First-principles data

formula  theory  change of the gap with temperature near 300 K at a fixed lattice, with r2SCAN's phonons [meV/K]
orthorhombic perovskite CaHfO₃  r2SCAN  -0.534
pseudobrookite-type MgTi₂O₅  r2SCAN  -0.368
cubic In₂Ge₂O₇  r2SCAN  -0.630